Computed values

[r2SCAN+D3(BJ)] ScOCl (Pmmn): atomic volume = 18 Å³ per atom
[MACE-MPA-0 (machine-learned potential)] Ti4NbW3Cu4 (Fmm2): atomic volume = 15 Å³ per atom